{"formula": "CH₃N(CH₂)CH₃* dissociating to CH₃N(CH₂)CH₂* + H* on Al/Cu-terminated η2-CuAl(001) (b < c < a)", "xc": "harmonic transition-state theory on rev-vdW-DF2", "remark": "this method missed its lab check on barriers", "log10 of the rate constant of the forward reaction in s⁻¹ at 200 °C": -0.8, "log10 of the rate constant of the forward reaction in s⁻¹ at 300 °C": 1.6, "log10 of the rate constant of the forward reaction in s⁻¹ at 400 °C": 3.3, "log10 of the reverse reaction rate per site in s⁻¹ at unit coverages and 300 °C": 0.7}
{"formula": "HCHO* → CH₂* + O* on Rh(111) already carrying 11.9 × 10¹⁴ F adatoms/cm²", "case": "cell cross-section 1.01 nm^2", "xc": "harmonic transition-state theory on RPBE//rev-vdW-DF2", "remark": "the barrier may be too high, as the path starts above the reactants' lowest state; the layer rearranges into a higher form than its reference, and a lower one may exist", "log10 of the rate constant of the forward reaction in s⁻¹ at 200 °C": -25.9, "log10 of the rate constant of the forward reaction in s⁻¹ at 300 °C": -19.3, "log10 of the rate constant of the forward reaction in s⁻¹ at 400 °C": -14.6, "log10 of the reverse reaction rate per site in s⁻¹ at unit coverages and 300 °C": -7.5, "log10 of the probability of reaction per impinging gas molecule at 300 °C, provided the layer does not block it": -33.6}